First-principles data

Calculations on random substitution of silicon by germanium in cobalt disilicide (space group Fm-3m, no. 225) (defect-to-lattice-site ratio 12.1:100, corresponding to 18% of the silicon positions) with DFT-PBEsol yield a density of states at the Fermi level of 0.33 states/(eV atom).